Simulation summary

compound  case  theory  remark  isotropic ¹¹⁵In hyperfine coupling a [MHz]  axial ¹¹⁵In hyperfine coupling b (A∥ = a + 2b) [MHz]
c-indium oxide  Mg–Hf defect pair (MgIn–HfIn), charge +1, spin 1/2, on the In site with 6 O at a mean 2.18 Å and the In site with 6 O at a mean 2.19 Å, about C1 symmetry, nucleus: In with 6 O at 2.12 to 2.32 Å, 4.82 Å from the atom with the most spin  HSE06 hybrid DFT  the isotropic part lacks core polarization  -56.0  1.43